Calculations on Rb3KCu2P2 in Pm with r²SCAN (remark: doubtful) yield a directionally averaged hole effective mass (harmonic mean) of 2.035 m_e.
Measurements on unstrained BeO (hexagonal, P63mc) find a refractive index of 1.719 (293 K). With SCAN, we obtain for BeO in P42/mnm (+2% biaxial strain in the (100) plane) a strong optical absorption onset E_onset at 10 μm⁻¹ of 8.579 eV, an optical reflectance for 589 nm light of 6.365 %, a refractive index at 589 nm of 1.675, a k (589 nm) of 0.000, a refractive index at 193 nm of 1.810 and a k (193 nm) of 0.000.
Calculations on Ti5Ir7 in P-3m1 (in the Ti5Co7 lattice) with r2SCAN-L yield a theoretical bandgap of 0.00 eV.
With MS1, we obtain for Ta2Nb2MoP5 in P-6m2 (P-6m2 order with 20% unlike pairs) (remark: doubtful: it includes the strain energy of another functional's geometry) a ΔE relative to the P-6m2 ordered structure (13% unlike pairs) of -3.138 meV atom⁻¹.